Computed values

Task: estimate the r2SCAN shifted to the HSE06 gap result for K2Se2O7 [C2/c].
Answer: direct absorption onset at α = 1 μm⁻¹ 5.89 eV, computed absorption edge offset above Eg 0.54 eV, direct absorption onset at α = 10 μm⁻¹ 6.41 eV, coefficient of direct absorption for 589 nm light 0.00 per μm and theoretical maximum power conversion efficiency of a 0.5 μm thick solar cell from direct absorption 0.0 %

Q: What does r2SCAN shifted to the HSE06 gap + spin-orbit coupling give for LiHI [C2/m]?
A: The direct absorption onset at α = 1 μm⁻¹ is 5.85 eV, the computed absorption edge offset above Eg is 0.38 eV, the direct absorption onset at α = 10 μm⁻¹ is 6.11 eV, the coefficient of direct absorption for 589 nm light is 0.00 per μm and the theoretical maximum power conversion efficiency of a 0.5 μm thick solar cell from direct absorption is 0.0 %.

Q: What does r2SCAN+rVV10 shifted to the HSE06 gap give for PmTl2P2S7 [C2/m] (remark: 4f levels left out)?
A: The direct absorption onset at α = 1 μm⁻¹ is 3.42 eV, the computed absorption edge offset above Eg is 0.40 eV, the direct absorption onset at α = 10 μm⁻¹ is 4.02 eV, the coefficient of direct absorption for 589 nm light is 0.00 per μm and the theoretical maximum power conversion efficiency of a 0.5 μm thick solar cell from direct absorption is 2.1 %.

Q: What does r2SCAN+rVV10 shifted to the HSE06 gap give for C8H11Br3Ti [P-1]?
A: The direct absorption onset at α = 1 μm⁻¹ is 3.32 eV, the computed absorption edge offset above Eg is 0.02 eV, the direct absorption onset at α = 10 μm⁻¹ is 3.49 eV, the coefficient of direct absorption for 589 nm light is 0.00 per μm and the theoretical maximum power conversion efficiency of a 0.5 μm thick solar cell from direct absorption is 2.1 %.

Q: What does r2SCAN+U shifted to the HSE06 gap give for CsCo2PaO6 [Cmcm]?
A: The direct absorption onset at α = 1 μm⁻¹ is 3.53 eV, the computed absorption edge offset above Eg is 0.09 eV, the direct absorption onset at α = 10 μm⁻¹ is 3.85 eV, the coefficient of direct absorption for 589 nm light is 0.00 per μm and the theoretical maximum power conversion efficiency of a 0.5 μm thick solar cell from direct absorption is 1.2 %.

Q: What does r2SCAN shifted to the HSE06 gap + spin-orbit coupling give for PbTlBr2Cl [Cmcm]?
A: The direct absorption onset at α = 1 μm⁻¹ is 2.93 eV, the computed absorption edge offset above Eg is 0.12 eV, the direct absorption onset at α = 10 μm⁻¹ is 3.44 eV, the coefficient of direct absorption for 589 nm light is 0.00 per μm and the theoretical maximum power conversion efficiency of a 0.5 μm thick solar cell from direct absorption is 5.3 %.

Q: What does r2SCAN shifted to the HSE06 gap give for Na2Si3O7 (sodium trisilicate) [P21/c]?
A: The direct absorption onset at α = 1 μm⁻¹ is 6.32 eV, the computed absorption edge offset above Eg is 0.18 eV, the direct absorption onset at α = 10 μm⁻¹ is 8.08 eV, the coefficient of direct absorption for 589 nm light is 0.00 per μm and the theoretical maximum power conversion efficiency of a 0.5 μm thick solar cell from direct absorption is 0.0 %.

Task: estimate the r2SCAN+rVV10 shifted to the HSE06 gap result for C12H14N10O [P-1].
Answer: direct absorption onset at α = 1 μm⁻¹ 4.17 eV, computed absorption edge offset above Eg 0.02 eV, direct absorption onset at α = 10 μm⁻¹ 4.33 eV, coefficient of direct absorption for 589 nm light 0.00 per μm and theoretical maximum power conversion efficiency of a 0.5 μm thick solar cell from direct absorption 0.0 %